Formula; Symmetry; System; Theory; Remark; Result
orthorhombic Bi2OS2; Ibam, #72; +3% shear, axes [100] and [001]; PET-OMAD-S+D3(BJ) (machine-learned potential); -; "ΔE vs. the undeformed cell 1.528 meV/atom; shear stress τ 0.802 GPa"
rhombohedral TiSi3C4; R3m, #160; -; LDA; -; electron effective mass m* 0.86 m_e
trigonal Mg3Zn3Se5Te; P3m1, #156; -; r²SCAN+rVV10; -; formation enthalpy -1.07 eV atom⁻¹
tetragonal Ta4AuIn3; P4/mmm, #123; -; SevenNet-l3i5 (machine-learned potential); without LO-TO splitting; highest-frequency Γ mode without LO–TO splitting 161 cm-1